Within r²SCAN with HSE06 band edges, the point defect V_Cs in trigonal CsNO2 (caesium nitrite) (P3121, No. 152) (remark: further charges may be stable) is found to have a (0/1-) thermodynamic transition level above the valence band edge of 1.94 eV and a (0/1-) thermodynamic transition level below the conduction band edge of 2.35 eV.
Within r²SCAN+rVV10 with HSE06 band edges, F on Te's site in TlBiTe2 (R-3m) (remark: further charges may be stable) is found to have a (1+/3-) thermodynamic transition level above the valence band edge of 0.58 eV and a (1+/3-) thermodynamic transition level below the conduction band edge of 0.09 eV.
The point defect Ga_Mg in inverse spinel magnesium gallium oxide (P4122, No. 91) was studied in r²SCAN with HSE06 band edges (remark: further charges may be stable), where its (1+/0) thermodynamic transition level above the valence band edge equals 4.71 eV and its (1+/0) thermodynamic transition level below the conduction band edge equals 0.04 eV.
The point defect Co_Li in rhombohedral Li4Ta3NbO12 (R3, No. 146) (on the 3a site, fractional coordinates 0, 0, 0.75) was studied in HSE (remark: further charges may be stable), where its (4+/3+) thermodynamic transition level above the valence band edge equals 0.01 eV, its (4+/3+) thermodynamic transition level below the conduction band edge equals 5.17 eV, its (3+/2+) thermodynamic transition level above the valence band edge equals 0.90 eV, its (3+/2+) thermodynamic transition level below the conduction band edge equals 4.29 eV, its (2+/1+) thermodynamic transition level above the valence band edge equals 1.82 eV and its (2+/1+) thermodynamic transition level below the conduction band edge equals 3.36 eV.
Interstitial H in BiI3 (P-31m) was studied in r²SCAN+rVV10 with HSE06 band edges, where its (1+/1-) thermodynamic transition level above the valence band edge equals 1.92 eV and its (1+/1-) thermodynamic transition level below the conduction band edge equals 0.96 eV.
The point defect V_Ca in monoclinic Ca2Zr3O8 (C2/m, No. 12) was studied in r²SCAN with HSE06 band edges (remark: further charges may be stable), where its (3+/1-) thermodynamic transition level above the valence band edge equals 1.15 eV, its (3+/1-) thermodynamic transition level below the conduction band edge equals 4.24 eV, its (1-/2-) thermodynamic transition level above the valence band edge equals 1.45 eV and its (1-/2-) thermodynamic transition level below the conduction band edge equals 3.94 eV.
Within HSE, the point defect N_S in monoclinic copper germanium sulphide (Cc, No. 9) (on the 4a site, fractional coordinates 0.38, 0.08, 0.13) is found to have a (0/1-) thermodynamic transition level above the valence band edge of 0.06 eV and a (0/1-) thermodynamic transition level below the conduction band edge of 1.14 eV.
Within DD-RSH-CAM, the point defect V_S in tetragonal SrCuSF (P4/nmm, No. 129) is found to have a (1-/2-) thermodynamic transition level above the valence band edge of 3.68 eV and a (1-/2-) thermodynamic transition level below the conduction band edge of 0.25 eV.
Ba vacancy in BaHf2O5 (C2/m) (site 2a at 0 0 0) was studied in r²SCAN with HSE06 band edges, where its (1-/2-) thermodynamic transition level above the valence band edge equals 1.22 eV and its (1-/2-) thermodynamic transition level below the conduction band edge equals 3.89 eV.
Within HSE, the point defect Mg_Ga in monoclinic Cu2GaAlSe2S2 (C2, No. 5) is found to have a (0/1-) thermodynamic transition level above the valence band edge of 0.10 eV and a (0/1-) thermodynamic transition level below the conduction band edge of 2.07 eV.
Within HSE, the point defect As_Cr in tetragonal CaCrO4 (calcium chromate(VI)) (I41/amd, No. 141) (remark: further charges may be stable) is found to have a (0/1-) thermodynamic transition level above the valence band edge of 1.18 eV and a (0/1-) thermodynamic transition level below the conduction band edge of 2.52 eV.
The point defect Pb_Tl in monoclinic Tl3BS3 (P21/m, No. 11) (Wyckoff position 4f (0.28, 0.55, 0.67)) was studied in HSE, where its (1+/0) thermodynamic transition level above the valence band edge equals 1.76 eV and its (1+/0) thermodynamic transition level below the conduction band edge equals 0.00 eV.
Within HSE, the point defect N_O in monoclinic Sr2GeO4 (strontium orthogermanate) (P21/c, No. 14) (4e Wyckoff site, (x, y, z) = (0.28, 0.52, 0.06)) is found to have a (3+/2+) thermodynamic transition level above the valence band edge of 0.46 eV, a (3+/2+) thermodynamic transition level below the conduction band edge of 5.06 eV, a (2+/1+) thermodynamic transition level above the valence band edge of 1.11 eV, a (2+/1+) thermodynamic transition level below the conduction band edge of 4.41 eV, a (1+/0) thermodynamic transition level above the valence band edge of 2.33 eV and a (1+/0) thermodynamic transition level below the conduction band edge of 3.19 eV.
Within DD-RSH-CAM, the point defect Si_Al in tetragonal AgAlSiSe4 (I-4, No. 82) is found to have a (1+/1-) thermodynamic transition level above the valence band edge of 2.47 eV and a (1+/1-) thermodynamic transition level below the conduction band edge of 0.99 eV.
Within r²SCAN+rVV10 with HSE06 band edges, the point defect F_O in monoclinic C2H5NaO6P2Zn (P21/c, No. 14) (4e Wyckoff site, (x, y, z) = (0.38, 0.54, 0.08)) is found to have a (1+/1-) thermodynamic transition level above the valence band edge of 3.74 eV and a (1+/1-) thermodynamic transition level below the conduction band edge of 2.84 eV.
Sm on Ag's site in Ag2In2SeS3 (C2) was studied in HSE (remark: further charges may be stable; 4f levels left out), where its (2+/1+) thermodynamic transition level above the valence band edge equals 1.27 eV, its (2+/1+) thermodynamic transition level below the conduction band edge equals 0.07 eV, its (1+/0) thermodynamic transition level above the valence band edge equals 1.33 eV and its (1+/0) thermodynamic transition level below the conduction band edge equals 0.02 eV.